Q: What does PBEsol on r2SCAN geometries give for Sn on C's site in Ta2C (space group P-3m1) (remark: not checked against measurements)?
A: The Sn impurity formation energy, referenced to bulk Sn and diamond is 9.16 eV.

Q: What does optB86b-vdW on r2SCAN geometries give for Ag on the N site in NbN (space group P$\bar{6}$m2) (remark: not checked against measurements)?
A: The solution energy of Ag relative to bulk Ag and N$_2$ is 11.39 eV.